Simulation summary

| Compound | Space group | Case | Method | Remark | Result |
|---|---|---|---|---|---|
| Nb3 cluster on Ir(111) | - | lowest form found, unreacted with the surface | RPBE | the same calculation in r2SCAN+rVV10 missed its lab check | binding energy per atom against isolated adatoms (positive if bound) -0.33 eV; energy to detach one atom as an isolated adatom -0.49 eV; energy per atom relative to the bulk metal 0.14 eV; binding energy per atom against free atoms (positive if bound) 6.25 eV |
| a-InGaZnO (In:Ga:Zn = 1:2:1) | - | Zn atom (neighbours O at 1.85, 1.86 and 1.89 Å; nearest metal Ga at 2.99 Å; 2.54 Å from the defect) at an O vacancy (charge +2; the missing O was bonded to 2 In, 1 Ga and 1 Zn; nearest metals In at 2.3 Å, In at 2.5 Å, Ga at 2.5 Å, Zn at 2.5 Å and In at 3.3 Å) | LAK on r2SCAN geometries | such values missed their lab check; a learned potential made the glass | quadrupole coupling C_Q of ⁶⁷Zn 61.5 MHz; field-gradient asymmetry η 0.20 |
| amorphous InZnO_x (In/Zn = 5/1) | - | O atom (bonded to 2 In and 2 Zn; 3.17 Å from the defect) at an O vacancy (charge +2; the missing O was bonded to 2 In and 1 Zn; nearest metals Zn at 2.3 Å, In at 2.3 Å, In at 2.5 Å, Zn at 3.0 Å and Zn at 3.1 Å) | r2SCAN | not checked against measurements; a learned potential made the glass; without the cell's charged background, about 0.2 eV higher per unit of positive charge; with the core hole its sign may differ | initial-state O 1s binding-energy shift (relative to its element's mean in the defect-free film) -0.12 eV; initial-state O 1s binding-energy shift (relative to the same atom without the defect) 0.04 eV |
| bare surface of noncrystalline InGaZnO4 | - | etch step (*Br)(*O)2ZnBr → the surface without it + ZnBr2(g) (ZnBr2 leaving; once the site has reacted with 2 HBr), at the Zn that starts bonded to O at 1.92, O at 2.03, Br at 2.33 and Br at 2.63 Å, whose 1.92 Å bond breaks, whose 2.03 Å bond breaks, 1.16 nm² cell | HSE06-D3(BJ)//r2SCAN+rVV10 | not checked against measurements; it's only for a move to another site; one patch of a glass that a learned potential made; other bonds change too | reaction energy (to the adsorbed products, before desorption) 0.52 eV |
| amorphous In-Zn oxide (In:Zn = 1:5) | - | O atom (bonded to 1 In and 3 Zn at 1.92 to 2.08 Å), defect-free, quenched sample 5 | r2SCAN | such values missed their lab check; a learned potential made the glass | quadrupole coupling C_Q of ¹⁷O 1.54 MHz; field-gradient asymmetry η 0.36 |
| a parallel bilayer of MgBr2 on ZrSe2 sliding from AbC AbC to AbC BcA stacking | - | sites lettered from the bottom, anions in capitals, strained to a common lattice | HSE06-D3(BJ) on r2SCAN+rVV10 geometries | not checked against measurements | change in the electrostatic potential step (vacuum above minus below) -41.4 mV; switchable 2D polarization (half the magnitude of the change in the vertical dipole per area) 0.183 pC/m |
| metathesis reaction NbI5 + Al(CH3)2Cl → NbClI4 + Al(CH3)2I in the gas phase | - | - | collision-limit rate theory on PBE0-D3(BJ)//ωB97X-D3(BJ) | not checked against measurements; no saddle was found, and the real rate may be far lower; one step's saddle wasn't found in DFT | log10 of an upper bound on the rate constant in cm³ molecule⁻¹ s⁻¹ (100 °C, high-pressure limit) -10.1; log10 of an upper bound on the rate constant in cm³ molecule⁻¹ s⁻¹ (200 °C, high-pressure limit) -9.9; log10 of an upper bound on the rate constant in cm³ molecule⁻¹ s⁻¹ (300 °C, high-pressure limit) -9.8; log10 of an upper bound on the rate constant in cm³ molecule⁻¹ s⁻¹ (400 °C, high-pressure limit) -9.8 |
| Si(001)-2×1 without spectator adsorbates | - | band of the C-H stretch of CH bonded to three Si (one mode per cell) at the reacting site before the step Cl* + H* → HCl(g) (at neighbouring atoms of two dimers in one row (Si-Cl and C-H)), 2.4 nm² cell | PBEsol | - | mean length of the stretching bonds 1.110 Å |
| Cp adsorbed on Al-terminated D023-ZrAl3(110) | - | - | rev-vdW-DF2 | - | net Bader charge on the adsorbate -0.78 e; work function change on adsorption (one adsorbate per 1.47 nm²) -0.16 eV; highest harmonic wavenumber of the adsorbate 3133 cm-1 |
| ordered Hf0.5Zr0.5O2 | Pc | yttrium–hydrogen defect pair (Y(Hf)–H(i)), an ordered alloy, in its lowest form at each charge | r2SCAN | not checked against measurements | lowest principal value of the elastic dipole (positive if it expands the crystal) (charge -2, Fermi level at the valence band top) 5.2 eV; middle principal value of the elastic dipole (positive if it expands the crystal) (charge -2, Fermi level at the valence band top) 11.7 eV; highest principal value of the elastic dipole (positive if it expands the crystal) (charge -2, Fermi level at the valence band top) 23.3 eV |
| clean InAs(110) | - | etch step *AsH + HF(g) → F (on 1 In) + *AsH-H (HF splitting its H-F bond; once the site has reacted with 1 HF), 1.57 nm² cell | RPBE//r2SCAN+rVV10 | not checked against measurements; a higher saddle may lie on the way; the saddle covers only a later part of the step | activation barrier (from the adsorbed state) 1.15 eV; transition-state energy (relative to the separated reactants) 0.49 eV |
| Si0.5Ge0.5(100)-(2×1), with one Cl on each dimer atom | - | etch step (*Si)SiCl3 → *SiCl + SiCl2(g) (SiCl2 leaving; once the site has reacted with 2 Cl2), at the Si that starts bonded to Cl at 2.05, Cl at 2.05, Cl at 2.06 and Si at 2.46 Å, whose 2.06 Å bond breaks, whose 2.46 Å bond breaks, 1.22 nm² cell | HSE06-D3(BJ)//r2SCAN+rVV10 | includes the strain of a crowded layer; its k-points omit Γ, so the gap may be too wide; may include the relief of strain in an etched pit; one random arrangement of the alloy | theoretical gap of the thin slab with its surface states (after the step, with any gaseous product gone) 2.03 eV; highest occupied level of the slab (after the step, with any gaseous product gone, relative to vacuum) -6.67 eV; lowest unoccupied level of the slab (after the step, with any gaseous product gone, relative to vacuum) -4.64 eV |